Calculations on the reaction H2O2 + Al(OH)2(OAlF(OH)(H2O))(H2O) → AlF(OH)(OOH)(H2O) + Al(OH)3(H2O) in water (undissociated molecules at 1 mol/L in pure water, no explicit solvent) with r²SCAN-D4/SMD//B3LYP-D4 (remark: checked against only a few measurements) yield a Gibbs energy of reaction at 25 °C of 57.7 kJ/mol.